We ran DFT-r2SCAN on CsKBe2Br6 (Cm) (+1.5% biaxial strain in the (100) plane) and found that its total energy per atom referenced to zero strain is 1.574 meV/atom and its average in-plane normal stress (+ tensile, − compressive) is 0.493 GPa.
When hexagonal Ti$_{6}$CuTe$_{2}$ (P-62m) is calculated with DFT-PBEsol (remark: doubtful: the average over energy may be far from the value at the Fermi level itself, and can even change the other way), the electronic density of states near the Fermi level (within about 0.2 eV) is 0.706 states/eV per atom.
We ran OFR2 on trigonal TiW$_{2}$Mo$_{2}$C$_{5}$ (P3m1) and found that its atomic volume is 10.4 A^3/atom.
When orthorhombic InRuIrSn (Imm2) is calculated with DFT-r2SCAN, the a-axis length is 4.547 Å, the b is 4.551 Å, the unit-cell edge length c is 6.431 Å, the ρ is 13.15 g cm⁻³, the mean NN distance is 2.784 Å and the mean interatomic distance between indium and its 8 nearest neighbouring atoms is 2.785 Å.
When tetragonal SrAgZnGe$_{2}$ (I-4m2) is calculated with DFT-HSE06, the heat of formation is -0.38 eV/atom.
When tetragonal LaIrSn$_{3}$ (I4mm) is calculated with DFT-HSE06, the heat of formation is -0.68 eV/atom.
We ran OFR2 on rhombohedral sodium lutetium sulfide (R-3m) ((0001) biaxial strain, ε = -3%) and found that its computed energy band gap is 1.99 eV.
When tetragonal YSbO$_{2}$F$_{2}$ (P-4m2) is calculated with DFT-PBEsol, the computed energy band gap is 1.14 eV.
When trigonal TaSi$_{2}$C$_{3}$ (P3m1) ([0001] axis strained uniaxially by +2%) is calculated with DFT-r2SCAN (remark: without LO-TO splitting), the top zone-centre optical mode is 769 cm⁻¹.
We ran DFT-r2SCAN on monoclinic La$_{6}$Sb$_{3}$Se$_{2}$S (C2/m) ([010] axis strained uniaxially by +1.5%) and found that its longest La bond length in the first coordination shell is 3.214 Å and its average transverse strain is -0.150 %.
When tetragonal MgPt$_{2}$Al (I4/mmm) is calculated with AM05+SOC (remark: doubtful: it includes the strain energy of another functional's geometry), the heat of formation is -0.87 eV/atom.
We ran optB88-vdW on TiTaCr4 (F-43m) and found that its atomic volume is 13.5 A^3/atom.
When pirquitasite (AZTS) (I-4) (at a pressure of 4 GPa) is calculated with DFT-r2SCAN, the lowest zone-centre optic mode frequency (negative when imaginary) is 11.89 cm⁻¹.
We ran r2SCAN+SOC on rhombohedral Ga$_{7}$NAs$_{6}$ (R3m) (fixed Ga$_{7}$NP$_{6}$ cell) and found that its computed energy band gap is 0.00 eV.
We ran DFT-PBEsol on tetragonal PbZn$_{4}$SeTe$_{4}$ (I4/mmm) and found that its heat of formation is -0.20 eV/atom.
When monoclinic Sn$_{6}$S$_{3}$SeTe$_{2}$ (C2/m) is calculated with DFT-PBEsol, the atomic volume is 26.4 A^3/atom.
When tetragonal MgB$_{2}$GeN$_{4}$ (I-42m) is calculated with DFT-HSE06, the computed energy band gap is 4.49 eV.
When RuB (P-6m2) is calculated with DFT-PBEsol, the heat of formation is -0.36 eV/atom.
When tetragonal CsBaP (P4/nmm) is calculated with PET-OMat-S+D3(BJ) (machine-learned potential), the G$_{H}$ is 5.29 GPa, the Hill-averaged Young's modulus is 14.29 GPa, the C11 is 26.39 GPa, the C12 is 7.56 GPa, the C13 is 11.22 GPa and the C33 is 32.98 GPa.
When trigonal Ga$_{4}$AlBSb$_{6}$ (P3m1) is calculated with DFT-r2SCAN, the atomic volume is 27.2 A^3/atom.
When tetragonal SrVNO$_{2}$ (P4mm) is calculated with DFT-PBEsol (remark: doubtful: two programs disagree under PBEsol), the lattice contribution to the c-axis thermal conductivity at 300 K is 4.282 W/(m K).
We ran DFT-PBEsol on monoclinic Cd$_{3}$ZnSe$_{3}$Te (Cm) and found that its atomic volume is 28.0 A^3/atom.
We ran MACE-MPA-0 (machine-learned potential) on tetragonal AuGaS$_{2}$ (I-42d) (remark: without LO-TO splitting) and found that its top zone-centre optical mode is 304 cm⁻¹.
When ScNi4Au (F-43m) is calculated with PET-MAD-S 1.6 (machine-learned potential), the atomic volume is 12.8 A^3/atom.